Calculated properties

At the r2SCAN+rVV10 level, La8GaSb5 (space group I-4) shows an unscreened plasma frequency of 1.79 eV, a v_F,rms of 1.96 ×10⁵ m/s, a λ × ρ_0 of 32.3 ×10⁻¹⁶ Ω m², an ω_p,min of 1.61 eV, a Drude plasma energy (maximum over directions) of 1.88 eV and a figure of merit ρλ along the optimal transport axis of 30.0 ×10⁻¹⁶ Ω m². At the r²SCAN level, PtNb6Ta (space group Amm2, #38) shows an unscreened plasma frequency of 4.92 eV, a v_F,rms of 5.32 ×10⁵ m/s, a λ × ρ_0 of 11.7 ×10⁻¹⁶ Ω m², an ω_p,min of 4.43 eV, a Drude plasma energy (maximum over directions) of 5.48 eV and a figure of merit ρλ along the optimal transport axis of 9.82 ×10⁻¹⁶ Ω m². At the r²SCAN level, Co4TiSi2 (space group P42/mnm, #136) shows an unscreened plasma frequency of 3.00 eV, a v_F,rms of 2.44 ×10⁵ m/s, a λ × ρ_0 of 15.5 ×10⁻¹⁶ Ω m², an ω_p,min of 2.98 eV, a Drude plasma energy (maximum over directions) of 3.02 eV and a figure of merit ρλ along the optimal transport axis of 15.2 ×10⁻¹⁶ Ω m². According to r²SCAN, InTiHfN (space group P-3m1, #164) has an unscreened plasma frequency of 3.13 eV, a v_F,rms of 3.69 ×10⁵ m/s, a λ × ρ_0 of 21.4 ×10⁻¹⁶ Ω m², an ω_p,min of 2.26 eV, a Drude plasma energy (maximum over directions) of 3.48 eV and a figure of merit ρλ along the optimal transport axis of 17.2 ×10⁻¹⁶ Ω m².